We ran PBE0-D3(BJ) on the gas-phase reaction Pb(OtBu)4 → Pb(OtBu)3 + OtBu and found that its Pb-O distance to the leaving ligand in the reactant is 2.064 Å, its total Wiberg-Mayer bond order to the leaving ligand is 0.70, its relaxed force constant of the bond that breaks is 242 N/m, its Bader charge on the leaving ligand in the reactant is -0.51 e and its electronic dissociation energy to unrelaxed fragments is 222 kJ/mol.